First-principles data

We ran DFT-r2SCAN on CaAgSn (Pnma) and found that its spin polarization of the current (negative for minority spin) is 0.00 %, its lowest Drude plasma frequency in any crystal direction is 3.28 eV, its maximum directional plasma frequency ωp,max is 4.33 eV, its resistivity–mean free path product is 20.8 10⁻¹⁶ Ω m², its ρ0λ along the optimal transport axis is 16.0 10⁻¹⁶ Ω m² and its resistivity times electron mean free path along the axis where the product is largest is 26.1 10⁻¹⁶ Ω m².
We ran DFT-r2SCAN on Sr4Nb3O10 (I4/mmm) and found that its spin polarization of the current (negative for minority spin) is 0.00 %, its lowest Drude plasma frequency in any crystal direction is 1.42 eV, its maximum directional plasma frequency ωp,max is 4.24 eV, its resistivity–mean free path product is 21.7 10⁻¹⁶ Ω m², its ρ0λ along the optimal transport axis is 16.2 10⁻¹⁶ Ω m² and its resistivity times electron mean free path along the axis where the product is largest is 67.8 10⁻¹⁶ Ω m².
We ran DFT-r2SCAN on LiCu2Si (Fm-3m) and found that its spin polarization of the current (negative for minority spin) is 0.00 %, its lowest Drude plasma frequency in any crystal direction is 7.78 eV, its maximum directional plasma frequency ωp,max is 7.78 eV, its resistivity–mean free path product is 9.1 10⁻¹⁶ Ω m², its ρ0λ along the optimal transport axis is 9.1 10⁻¹⁶ Ω m² and its resistivity times electron mean free path along the axis where the product is largest is 9.1 10⁻¹⁶ Ω m².
When SrRhP (P2_13) is calculated with DFT-r2SCAN, the spin polarization of the current (negative for minority spin) is 0.00 %, the lowest Drude plasma frequency in any crystal direction is 2.43 eV, the maximum directional plasma frequency ωp,max is 2.43 eV, the resistivity–mean free path product is 39.4 10⁻¹⁶ Ω m², the ρ0λ along the optimal transport axis is 39.4 10⁻¹⁶ Ω m² and the resistivity times electron mean free path along the axis where the product is largest is 39.4 10⁻¹⁶ Ω m².